Calculated properties

1. α-cristobalite SiO₂(101) slab terminated by 4.9 single Si–OH groups per nm² of surface, etch step (*NH)SiF2(CH3) + HF(g) + NH3(g) → *NH2 + NH3(g) + SiF3(CH3)(g) (HF breaking the last Si-N back bond, with NH3 as the proton's relay), 1.63 nm² cell: HSE06-D3(BJ)//r2SCAN+rVV10 (remark: not checked against measurements; a proton is already shared or passed in the adsorbed state) energy of co-adsorption of both molecules prior to reaction (exothermic negative) -1.69 eV
2. alpha-GaN, Cd atom occupying a Ga lattice site (Cd_Ga), charge 0, spin 1/2, about Cs symmetry: hybrid DFT (HSE06) total cadmium spin population 0.04 electrons, total gallium spin population -0.03 electrons, total nitrogen spin population 0.99 electrons
3. unmodified TiC (100) surface, ordered monolayer of the carboxylic acid C5H10O2 (R-COOH → RCOO* + ½ H2, R = butyl), 4.29 molecules per nm², 2 per cell: rev-vdW-DF2 (remark: this kind of calculation missed its lab check; such changes were mostly too negative) overlayer-induced change in work function ΔW -0.38 eV
4. hexagonal Ta₅N₆ (space group P6₃/mcm), Au atom occupying a Ta lattice site (Au_Ta), the lowest of the inequivalent sites: optB86b-vdW on r2SCAN geometries (remark: not checked against measurements) solution energy of Au relative to bulk Au and bulk Ta 5.59 eV
5. zincblende GaAs, pair made of a Si atom occupying a Ga lattice site and a missing Ga atom (Si_Ga–v_Ga), in its lowest form at each charge: hybrid DFT (HSE06) (remark: it may have changed its form) Ev-referenced -1/-2 charge-state transition energy at -2% biaxial strain in the (001) plane, most favourable orientation 0.491 eV
6. tetragonal MoSi₂ (space group I4/mmm), vacancy-mediated Rh diffusion, on Mo's site, paired with a vacancy of Mo: DFT (r2SCAN) rhodium Bader net charge in the minimum-energy state -0.76 e, μ(Rh) in the lowest-energy state 0 μ_B, defect-induced volume change upon relaxation, lowest-energy state -4.0 Å^3, closest Rh-Si contact in the lowest-energy structure 2.60 Å, closest Rh-Mo contact in the lowest-energy structure 3.16 Å
7. CO on the Co(0001) surface covered by one monolayer of H occupying fcc threefold hollows, coverage 1.19 per nm², intact: rev-vdW-DF2 closest bonding distance of adsorbate C to surface Co 1.97 Å
8. amorphous oxide of In and Zn in the atomic ratio 1:2, Zn atom (bonded to 4 O; 3.39 Å from the defect) at interstitial H (charge -1; as H on metal; nearest metals Zn at 1.6 Å, In at 2.2 Å, Zn at 2.4 Å, Zn at 3.1 Å and In at 3.3 Å): LAK on r2SCAN geometries (remark: such values missed their lab check; a learned potential made the glass; usually not the lowest form at this charge) C_Q (e²qQ/h) of ⁶⁷Zn 18.4 MHz
9. HBr adsorbate on bixbyite Y₂O₃(111) bearing 9.3 F per nm² from fluorination, coverage 0.52 per nm², intact: r2SCAN+rVV10 (remark: partly dissociated, with a bond stretched by over 18%; one of several forms of this termination; at best metastable, as a reacted form is lower in r2SCAN+rVV10; a bond of the surface opens) distortion energy of the surface on adsorption 0.59 eV, E_def(adsorbate) 0.63 eV, ΔE_int of the deformed adsorbate and slab -1.79 eV, Ec^nl contribution to E_ads -0.17 eV, ΔE_ZPE on adsorption 0.05 eV, top harmonic vibrational wavenumber of the adsorbate 1339 cm⁻¹
10. reaction of aqueous HF₂⁻ with the Si(OH)₃–SbH₂ cluster (Sb-doped Si model) breaking the Si–Sb bond, 3 further explicit waters, etchant at 1 mol/L, associative path: ωB97M-V/C-PCM//B3LYP-D4 (remark: this method missed its lab check; in ωB97M-V/SMD it lies below a neighboring minimum, so is no barrier from that side) Gibbs free energy change ΔG on going from the separated reactants to the second TS (Si–Sb scission) at 25 °C 18.9 kJ/mol
11. clean anatase-TiO₂(101) slab, Si atom (in H2ISi; bonded to 2 H and I, and to O of the surface) of reacted SiH2I2 (split into H2ISi (on O and Ti) and I (on Ti)), coverage 0.86 per nm²: PBEsol ΔSCF on r2SCAN+rVV10 geometries (remark: its lab check passed, but had no case like this; other products may be lower) Si 2p3/2 BE (vs. E_vac of the adsorbate-free surface, one-point calibration to experiment) 106.91 eV
12. Rh(111) (clean), band of the antisymmetric N-C stretch of CH3 bonded to N (mixed with the rock of CH3 bonded to N; the higher in wavenumber of 2 such; one mode per cell) at the reacting site before the step NMe2* + H* → HNMe2 (earlier: HNMe2 dissociates at a bond to H), 1.0 nm² cell: r2SCAN+rVV10 (remark: not checked against measurements) surface-normal component of the infrared intensity per cell 0.0 km/mol
13. interstitial H in amorphous In-Hf-Zn-O with an In:Hf:Zn atomic ratio of 3:1:2, charge -1, as a hydroxyl whose O is bonded to In at 2.24 Å, In at 2.30 Å, In at 2.32 Å, with the next O 1.94 Å from H: DFT (r2SCAN) (remark: a learned potential made the glass; this method's wavenumbers just missed their lab check) O-H stretching mode frequency (harmonic) 3331 cm⁻¹, O–H bond distance 0.987 Å, Bader atomic charge of H 0.60 e
14. loss of one H atom from adsorbed AlH(CH₃)₂ to the surface, forming Al(CH₃)₂* and H*, on Al-terminated NiAl(100): rev-vdW-DF2 (remark: this method puts whole depositions too far uphill) energy change of the surface reaction, each species adsorbed on its own -0.11 eV
15. RuAl (CsCl structure) Σ3 (111)[1-10] STGB containing W substituted for Ru, 1.62 solute atoms per nm²: DFT (r2SCAN) shortest W-Ru contact 2.39 Å, shortest W-Al contact 2.61 Å, tungsten solute charge by Bader partitioning -0.02 e, normal expansion relative to the clean grain boundary 0.04 Å
16. a-InGaZnO (In:Ga:Zn = 10:1:1), O atom (bonded to 4 In at 2.09 to 2.28 Å), defect-free, quenched sample 7: DFT (r2SCAN) (remark: such values missed their lab check; a learned potential made the glass) ¹⁷O quadrupole coupling constant (C_Q) 2.32 MHz, asymmetry parameter η of the electric field gradient tensor 0.19
17. a-As₂Se₃, reaction As-Se + H2 → As-H + H-Se of one molecule with one As-Se bond, at one 2.52 Å bond picked for a low product, with the attacked As bonded to 3 Se, and the leaving Se to 2 As at an angle of 87° to the bond: rev-vdW-DF2 on r2SCAN+rVV10 geometries (remark: not checked against measurements; a learned potential made the glass) initial-state energy (molecule next to the bond) referenced to the free gas and the bare glass 0.02 eV
18. H-terminated Si₀.₅Ge₀.₅(100)-(2×1) with one H per dimer atom, etch step H2O2(g) → H2O (near the surface, with no covalent bond to it) + O (on the site's neighbour Ge and a further Ge), with the surface's Ge-Ge parted (the first reaction of H2O2 near the Si-Ge back bond of (*Ge)(*GeH)(*Si)SiH), near the site: one Ge that starts bonded to Si at 2.40, Ge at 2.43, Ge at 2.45 and Ge at 2.45 Å, 1.22 nm² cell: r2SCAN+rVV10 (remark: this method missed its lab check on barriers; another bond may react more easily; one random arrangement of the alloy) intrinsic activation barrier (referenced to the adsorbed reactants) 0.78 eV, ETS (relative to separated reactants) 0.45 eV, overall activation energy (maximum energy increase from any state to any subsequent state) 0.78 eV
19. HCOOH* → COOH* + H* on Ru(0001) with 1.9 chd per nm², 1.59 nm² cell, chd: 1,3-cyclohexadiene: RPBE//rev-vdW-DF2 (remark: the clean surface's cell may differ in width) TS energy shift, covered minus clean surface, gas-referenced 0.20 eV
20. ZnO (wurtzite), Cd content 8.33% of cation sites, (0001) film at +2% biaxial strain, one quasi-random Zn44Cd4O48 cell: DFT (LDA) (remark: not checked against measurements) unit-cell parameter a 3.282 Å, lattice parameter c 5.073 Å
21. amorphous In-Zn oxide (In:Zn = 1:5), H atom (neighbours Zn at 1.68 Å (which has 3 O), In at 2.21 Å (5 O); nearest O at 2.59 and 2.86 Å) at an O vacancy holding one H (charge +1; as H on metal; the missing O was bonded to 2 In and 2 Zn; nearest metals Zn at 1.9 Å, In at 2.2 Å, In at 2.4 Å, Zn at 2.7 Å and Zn at 3.6 Å): HSE06 on r2SCAN geometries (remark: such values missed their lab check, which had only other elements; a learned potential made the glass) ²H C_Q 0.051 MHz, asymmetry parameter η of the electric field gradient tensor 0.31
22. monoclinic ZrO₂ (space group P2₁/c), Sc atom occupying a Zr lattice site (Sc_Zr), net spin 1 μB at charge 0 and 0 μB at charge -1: hybrid DFT (HSE06) (remark: the same atoms are lower as another defect; such values missed their lab check) energy of the effective phonon mode at charge 0, 1D configuration coordinate for the 0/-1 transition 35 meV, E_rel (q = -1, from the q = 0 geometry) 1.29 eV, Huang–Rhys S of the final charge state -1 after a vertical transition at the geometry of charge state 0 29, energy of the effective phonon mode at charge -1, 1D configuration coordinate for the 0/-1 transition 39 meV, PL FWHM (0 K, electron capture, initial charge 0) 0.59 eV
23. amorphous oxide of Ga and Zn in the atomic ratio 5:1, O atom (of a hydroxyl; neighbours Ga at 1.91 Å (which has 5 O), Ga at 1.91 Å (6 O); H at 0.971 Å; 0.97 Å from the defect) at interstitial H (charge +1; as a hydroxyl; nearest metals Ga at 2.3 Å, Ga at 2.4 Å, Ga at 2.7 Å, Ga at 2.9 Å and Ga at 3.1 Å), 1 eV broadening, energy scale calibrated to ZnO's measured peak: r2SCAN with a full core hole (remark: not checked against measurements; a learned potential made the glass) σ_peak (O K-edge absorption, 1st of 2 peaks) 1.75 Mb, oxygen K-edge photoabsorption cross section at peak 2 of 2 1.06 Mb
24. tungsten at the Σ19 (331)[1-10] symmetric tilt grain boundary in face-centered cubic copper, substituting for Cu 2.3 Å from the boundary plane, one solute atom per 1.11 nm²: DFT (r2SCAN) (remark: this method missed its lab check) impurity segregation energy with respect to the substitutional position in bulk Cu (negative = attractive) -0.38 eV
25. bare amorphous InGaZnO4, N atom (bonded to 2 C and Hf, and to Ga of the surface) of intact adsorbed HfCp(NMe2)3, coverage 0.86 per nm²: HSE06 ΔSCF on r2SCAN+rVV10 geometries (remark: not checked against measurements; one small patch, and a learned potential made the glass) N 1s core-level shift (CLS) vs. N bonded to 2 C and Hf in gas-phase CpHf(NMe2)3, averaged over 3 such atoms 1.37 eV
26. amorphous Ga₂O₃, O atom (bonded to 3 Ga; 2.90 Å from the defect) at an O vacancy (charge 0; the missing O was bonded to 3 Ga; nearest metals Ga at 1.4 Å, Ga at 1.7 Å, Ga at 2.3 Å, Ga at 3.3 Å and Ga at 3.4 Å): DFT (r2SCAN) (remark: not checked against measurements; a learned potential made the glass; includes a lasting rearrangement of the glass; with the core hole its sign may differ) ΔEB(O 1s, initial state) with respect to the pristine-film O average -0.28 eV, O 1s binding energy shift in the initial-state approximation, relative to the same atom without the defect -0.63 eV
27. zircon (ZrSiO₄), Y atom occupying a Zr lattice site (Y_Zr), charge 0, spin 1/2, about C1 symmetry, nucleus: O with 1 Si at 1.66 Å and 2 Zr at 2.13 to 2.83 Å, with the most spin: hybrid DFT (HSE06) (remark: the defect's images may have set the spin's place) ¹⁷O A_iso -55.1 MHz, electron–nuclear dipolar coupling constant T for ¹⁷O (A∥ = A_iso + 2T) -90.5 MHz, ¹⁷O quadrupole coupling constant -9.56 MHz, ηQ 0.77, N↑ − N↓ in the atom's Voronoi cell 0.561 electrons, spin-up minus spin-down s occupation in the atom's PAW sphere 0.011 electrons
28. gaseous RhCp(CO), name: carbonyl(cyclopentadienyl)rhodium: binary-encounter-Bethe (BEB) theory on G0W0 levels//ωB97X-D3(BJ) (remark: not checked against measurements; a ground state's spin is unsure) total electron impact ionisation cross-section at 50 eV 21.3 Å², total electron impact ionisation cross-section at 70 eV 22.4 Å², total electron impact ionisation cross-section at 100 eV 21.9 Å², total electron impact ionisation cross-section at 200 eV 17.7 Å², total electron impact ionisation cross-section at 500 eV 10.5 Å², total electron impact ionisation cross-section at 1000 eV 6.43 Å²
29. amorphous oxide of In and Zn in the atomic ratio 1:1, Zn atom (bonded to 4 O; 3.74 Å from the defect) at an O vacancy holding two H (charge 0; as two H on metals; the missing O was bonded to 3 In and 1 Zn; nearest metals Zn at 1.9 Å, In at 2.1 Å, In at 2.2 Å, In at 2.8 Å and In at 3.0 Å): DFT (r2SCAN) (remark: such values missed their lab check; a learned potential made the glass) C_Q (e²qQ/h) of ⁶⁷Zn 27.8 MHz, asymmetry parameter η of the electric field gradient tensor 0.62
30. a-Na₂Si₂O₅, one H2O molecule, at one cell's lowest site, centred 0.79 Å from the nearest atom of the undisturbed glass, closest contact H to O 1.51 Å: rev-vdW-DF2 on r2SCAN+rVV10 geometries (remark: not checked against measurements; a learned potential made the glass; bonds of the glass change; for the intact gas, which may also react with the glass) energy of solution from the gas phase (negative if energetically favourable) -0.90 eV
31. a-InGaZnO (In:Ga:Zn = 1:3:6), Ga atom (bonded to 4 O; 3.86 Å from the defect) at interstitial H (charge -1; as a hydroxyl; nearest metals Ga at 2.3 Å, Zn at 2.3 Å, Zn at 2.6 Å, Zn at 2.7 Å and Zn at 2.8 Å): DFT (r2SCAN) (remark: such values missed their lab check; a learned potential made the glass; metals trap two of the electrons, and in HSE06 such forms are almost never as stable as charge +1) ⁷¹Ga NMR quadrupolar coupling parameter C_Q 22.4 MHz, asymmetry parameter η of the electric field gradient tensor 0.34
32. Si(100)-(2×1), with one OH and one H on each dimer, and every OH on the same side of the row, C atom (bonded to 3 H and Al) of intact adsorbed AlMeCl2, coverage 0.85 per nm²: HSE06 ΔSCF on r2SCAN+rVV10 geometries (remark: not checked against measurements; the surface is metastable, as it has a lower form) core-level C 1s binding-energy shift (relative to C bonded to 3 H and Al in gaseous AlMeCl2) -2.14 eV